Si0.5Ge0.5(100)-(2×1) with one H per dimer atom and 1.6 F per nm² substituted for H, recoil ejection of SiF from the surface, kick along the outward normal to the group SiF as a whole, which has 1 Si-Si and 2 Si-Ge bonds to the surface and whose Si lies 1.55 Å below the highest atom, 1.22 nm² cell at 0 K; r2SCAN (remark: Bader's method divides the host's own bonds unreliably); q(Si) of the kicked atom (Bader partitioning, before recoil): 1.00 e; mean Bader charge ⟨q_Ge⟩ of its bonding partners before the recoil: -0.02 e; mean Bader charge ⟨q_Si⟩ of its bonding partners before the recoil: 0.12 e